LDA gives Co1 Hf1 P1 (space group P-62m) a density of states within about 0.2 eV of the Fermi level of 0.585 states/eV per atom.

MACE-MPA-0 (machine-learned potential) gives C1 Ge1 Si10 (space group P3m1) a bulk modulus of 80 GPa.